Computed values

Cd substituting for Zn in Cu2ZnSnS4 (I-42m) (1 in 4) was studied in PET-MAD-S 1.6 (machine-learned potential), where its substitution energy equals 0.47 eV.

Within MACE-MPA-0 (machine-learned potential), vanadium-site Te in 1T-VS<sub>2</sub> (1 in 9) (remark: doubtful: it includes the strain energy of another functional's geometry) is found to have a substitution energy of 3.42 eV.

P-site Si (site 2 of 6) in Ga<sub>2</sub>B<sub>2</sub>P<sub>3</sub>Sb (P1, No. 1) (1 in 12) was studied in MACE-MPA-0 (machine-learned potential), where its substitution energy equals 0.96 eV.

Te-site As (6-fold site) in CuYBaTe<sub>3</sub> (Cmcm, No. 63) (1 in 18) was studied in WC (remark: doubtful: it includes the strain energy of another functional's geometry), where its substitution energy equals 1.20 eV.